Calculated properties

Calculations on the recoil ejection of AlF from the surface of fluorinated α-Al2O3(0001), with 15.3 bridging F per nm², then modified (O replaced by 2 F: 0.7 per nm²) (kick along the outward normal to the group AlF as a whole, which has 3 Al-F bonds to the surface and whose Al lies 1.63 Å below the highest atom, 1.37 nm² cell at 0 K) with DFT (r2SCAN) yield a mean d_Al-F to the surface prior to the kick of 1.71 angstrom, an Al-F bond length within the group before the kick of 1.63 angstrom, a net Bader charge on the group before the kick of 1.70 e, a net Bader charge of the kicked aluminum atom prior to recoil of 2.53 e and a pre-recoil average Bader net charge of the fluorine atoms bonded to it of -0.86 e.